| compound | space group | system | functional | remark | result |
|---|---|---|---|---|---|
| zirconium trialuminide | No. 139 | randomly distributed Zr vacancies, D023 structure, 5.8 per 100 lattice sites, or 23% of the Zr sites | PBEsol | - | atomic RMSD from ideal lattice sites 0.09 Å; largest principal strain against the perfect crystal at equal volume (in any cell, uncertain by up to 2 points) 0.8 % |
| CoSi | P213 | randomly placed P atoms on Si sites, 3.1 per 100 lattice sites, or 6% of the Si sites | PBEsol | - | atomic RMSD from ideal lattice sites 0.03 Å; largest principal strain against the perfect crystal at equal volume (in any cell, uncertain by up to 2 points) 0.2 % |
| nickel disilicide | No. 225 | randomly distributed H interstitials, 5.8 per 100 lattice sites | PBEsol | - | atomic RMSD from ideal lattice sites 0.12 Å; largest principal strain against the perfect crystal at equal volume (in any cell, uncertain by up to 2 points) 0.9 %; mean number of silicon neighbours around an interstitial 7.9; mean number of nickel neighbours around an interstitial 4.8 |
| HfN | Fm-3m | randomly placed N vacancies, 12.0 per 100 lattice sites, or 24% of the N sites | PBEsol | - | atomic RMSD from ideal lattice sites 0.04 Å; largest principal strain against the perfect crystal at equal volume (in any cell, uncertain by up to 2 points) 0.2 % |
| NiAl | Pm-3m | randomly placed interstitial C atoms, 11.8 per 100 lattice sites, begun on the site that a DFT search chose | PBEsol | the interstitials may not be on their most stable site; many interstitials left their starting site; the lattice partly rebuilt itself on relaxing; a cell changed shape, which a film might not allow; not fully relaxed | atomic RMSD from ideal lattice sites 0.39 Å; largest principal strain against the perfect crystal at equal volume (in any cell, uncertain by up to 2 points) 4.6 %; mean number of aluminum neighbours around an interstitial 2.8; mean number of nickel neighbours around an interstitial 3.6 |
| Ru2Al3 | I4/mmm | randomly placed Ru vacancies, 3.0 per 100 lattice sites, or 8% of the Ru sites | PBEsol | - | atomic RMSD from ideal lattice sites 0.06 Å; largest principal strain against the perfect crystal at equal volume (in any cell, uncertain by up to 2 points) 0.9 % |
| tungsten | No. 229 | randomly distributed O interstitials, 12.0 per 100 lattice sites | PBEsol | not fully relaxed | atomic RMSD from ideal lattice sites 0.18 Å; largest principal strain against the perfect crystal at equal volume (in any cell, uncertain by up to 2 points) 1.1 %; mean number of tungsten neighbours around an interstitial 4.3 |
| zirconium nitride | No. 225 | randomly distributed substitutional Cl on N sites, 5.8 per 100 lattice sites, or 12% of the N sites | PBEsol | - | atomic RMSD from ideal lattice sites 0.15 Å; largest principal strain against the perfect crystal at equal volume (in any cell, uncertain by up to 2 points) 0.5 % |
| TiAl | P4/mmm | antisite disorder, long-range order parameter 0.49, where 1 is ordered and 0 random | PBEsol | - | atomic RMSD from ideal lattice sites 0.08 Å; largest principal strain against the perfect crystal at equal volume (in any cell, uncertain by up to 2 points) 1.4 % |
| scandium trialuminide | No. 221 | randomly distributed Sc vacancies, 2.9 per 100 lattice sites, or 12% of the Sc sites | PBEsol | - | atomic RMSD from ideal lattice sites 0.05 Å; largest principal strain against the perfect crystal at equal volume (in any cell, uncertain by up to 2 points) 0.2 % |
| molybdenum disilicide | No. 139 | randomly distributed N interstitials, 3.2 per 100 lattice sites | PBEsol | - | atomic RMSD from ideal lattice sites 0.09 Å; largest principal strain against the perfect crystal at equal volume (in any cell, uncertain by up to 2 points) 0.6 %; mean number of silicon neighbours around an interstitial 2.3; mean number of molybdenum neighbours around an interstitial 2 |
| HfSi | Pnma | randomly placed Hf atoms on Si sites, 6.2 per 100 lattice sites, or 12% of the Si sites | PBEsol | - | atomic RMSD from ideal lattice sites 0.20 Å; largest principal strain against the perfect crystal at equal volume (in any cell, uncertain by up to 2 points) 2.7 % |
| tungsten disilicide | No. 139 | randomly distributed Si vacancies, 12.2 per 100 lattice sites, or 18% of the Si sites | PBEsol | a cell changed shape, which a film might not allow | atomic RMSD from ideal lattice sites 0.16 Å; largest principal strain against the perfect crystal at equal volume (in any cell, uncertain by up to 2 points) 4.2 % |
| Cu | Fm-3m | randomly placed interstitial H atoms, 2.9 per 100 lattice sites | PBEsol | - | atomic RMSD from ideal lattice sites 0.02 Å; largest principal strain against the perfect crystal at equal volume (in any cell, uncertain by up to 2 points) 1.3 %; mean number of copper neighbours around an interstitial 6 |
| ditantalum nitride | No. 164 | randomly distributed substitutional W on Ta sites, 12.1 per 100 lattice sites, or 18% of the Ta sites | PBEsol | a cell changed shape, which a film might not allow | atomic RMSD from ideal lattice sites 0.15 Å; largest principal strain against the perfect crystal at equal volume (in any cell, uncertain by up to 2 points) 14.0 % |
| TaC | Fm-3m | randomly placed N atoms on C sites, 5.8 per 100 lattice sites, or 12% of the C sites | PBEsol | - | atomic RMSD from ideal lattice sites 0.03 Å; largest principal strain against the perfect crystal at equal volume (in any cell, uncertain by up to 2 points) 0.1 % |